{"formula": "ZrO2", "sg": "P-3m1", "case": "N substituting for O, 5.56% N", "xc": "r2SCAN+D3(BJ)", "unit-cell parameter a [Å]": 3.273, "c-axis lattice parameter [Å]": 4.556, "mean dopant–neighbour distance over the 3 closest atoms [Å]": 2.186, "relative change in volume per atom [%]": 0.156}
{"formula": "Co", "case": "(111)-oriented slab, with a thickness of about 8 Å", "xc": "DFT (PBE)", "unit-cell parameter a [Å]": 2.496, "average nearest-neighbour interatomic distance [Å]": 2.425, "thickness excluding van der Waals radii [Å]": 5.990}
{"formula": "Sc₄SSe₃Te₂", "case": "Te-site As in a sheet, 1 of 4 replaced", "xc": "DFT (PBE)", "unit-cell parameter a [Å]": 3.809, "b-axis length [Å]": 6.771, "thickness excluding van der Waals radii [Å]": 6.798, "mean dopant–neighbour distance over the 3 closest atoms [Å]": 2.639, "ΔA_atom/A_atom [%]": -2.676}
{"formula": "PdNb2S6", "case": "sheet", "xc": "DFT (PBE)", "unit-cell parameter a [Å]": 3.280, "b-axis length [Å]": 18.27, "average nearest-neighbour interatomic distance [Å]": 2.418, "thickness excluding van der Waals radii [Å]": 3.669, "mean S–neighbor distance (3 nearest neighbors) [Å]": 2.480}
{"formula": "Ga₃Al₃P₅As", "sg": "P1, No. 1", "case": "Al-site Zn (next to 2 As and 2 P), 1 of 6 replaced", "xc": "DFT (PBE)", "unit-cell parameter a [Å]": 3.871, "b-axis length [Å]": 6.819, "c-axis lattice parameter [Å]": 10.40, "mean dopant–neighbour distance over the 4 closest atoms [Å]": 2.409, "relative change in volume per atom [%]": -0.273}
{"formula": "Ge2Si5", "sg": "Cm", "xc": "DFT (PBEsol)", "unit-cell parameter a [Å]": 6.730, "b-axis length [Å]": 3.886, "c-axis lattice parameter [Å]": 22.30}
{"formula": "GaAlO3", "sg": "R-3", "xc": "DFT (PBEsol)", "unit-cell parameter a [Å]": 4.886, "c-axis lattice parameter [Å]": 13.26, "crystallographic density D_x [g/cm^3]": 5.258, "average nearest-neighbour interatomic distance [Å]": 1.884, "mean Al–neighbor distance (6 nearest neighbors) [Å]": 1.918}
{"formula": "WVS2Se2", "sg": "P3m1", "case": "As substituting for S (next to 3 W), 25% As", "xc": "PBE+D3(BJ)", "unit-cell parameter a [Å]": 3.213, "c-axis lattice parameter [Å]": 12.20, "mean dopant–neighbour distance over the 3 closest atoms [Å]": 2.584, "relative change in volume per atom [%]": -0.012}
{"formula": "SnSSe", "sg": "Cm, No. 8", "case": "Sn-site Bi (next to 3 S and 3 Se), x_Bi = 12.5%", "xc": "PBE+D3(BJ)", "unit-cell parameter a [Å]": 13.10, "b-axis length [Å]": 7.562, "c-axis lattice parameter [Å]": 5.910, "mean dopant–neighbour distance over the 6 closest atoms [Å]": 2.782, "relative change in volume per atom [%]": 1.298}
{"formula": "Pt3PdGe2Si2", "sg": "Pm", "case": "Ga substituting for Si (8-fold site), 1 in 8", "xc": "DFT (PBEsol)", "unit-cell parameter a [Å]": 5.689, "b-axis length [Å]": 3.601, "c-axis lattice parameter [Å]": 6.051, "mean dopant–neighbour distance over the 8 closest atoms [Å]": 2.661, "relative change in volume per atom [%]": 0.162}
{"formula": "YTaO₄", "sg": "P2₁, No. 4", "case": "O-site F (next to 2 Ta), x_F = 12.5%", "xc": "DFT (PBEsol)", "unit-cell parameter a [Å]": 5.237, "b-axis length [Å]": 5.215, "c-axis lattice parameter [Å]": 5.386, "mean dopant–neighbour distance over the 2 closest atoms [Å]": 2.224, "relative change in volume per atom [%]": 3.068}
{"formula": "BaTiO3", "sg": "Amm2", "case": "Ni substituting for Ti, under +1% of biaxial strain in the (001) plane, 16.7% Ni", "xc": "DFT-LDA", "unit-cell parameter a [Å]": 3.974, "b-axis length [Å]": 5.661, "c-axis lattice parameter [Å]": 5.521, "mean dopant–neighbour distance over the 6 closest atoms [Å]": 1.947, "relative change in volume per atom [%]": -1.421}
{"formula": "Hf₃Zr₂Sn", "sg": "Pmm2, No. 25", "case": "Zr-site Sc (site 3 of 3), 1 of 8 replaced", "xc": "DFT (PBEsol)", "unit-cell parameter a [Å]": 3.175, "b-axis length [Å]": 15.16, "c-axis lattice parameter [Å]": 5.401, "mean dopant–neighbour distance over the 12 closest atoms [Å]": 3.129, "relative change in volume per atom [%]": -0.022}
{"formula": "TiO₂", "case": "(100)-oriented slab, with a thickness of about 12 Å", "xc": "DFT (PBEsol)", "unit-cell parameter a [Å]": 3.739, "b-axis length [Å]": 6.540, "average nearest-neighbour interatomic distance [Å]": 1.843, "thickness excluding van der Waals radii [Å]": 11.41}
{"formula": "ordered ZnSe₀.₅Te₀.₅", "sg": "Pm, No. 6", "case": "Te-site Br (site 1 of 3), 1 of 6 replaced", "xc": "DFT (PBEsol)", "unit-cell parameter a [Å]": 7.209, "b-axis length [Å]": 4.150, "c-axis lattice parameter [Å]": 10.14, "mean dopant–neighbour distance over the 4 closest atoms [Å]": 2.683, "relative change in volume per atom [%]": 0.860}
{"formula": "Cs", "sg": "P63/mmc", "case": "Rb substituting for Cs, 1 in 36", "xc": "DFT (PBE)", "unit-cell parameter a [Å]": 5.567, "c-axis lattice parameter [Å]": 8.746, "mean dopant–neighbour distance over the 12 closest atoms [Å]": 5.447, "relative change in volume per atom [%]": -0.526}